Calculated properties

| formula | method | minimum interfacial distance [Å] |
|---|---|---|
| PdTe(10-10) (P6_3/mmc) on SrTiO3(100) (Pm-3m) | r²SCAN+rVV10 | 3.30 |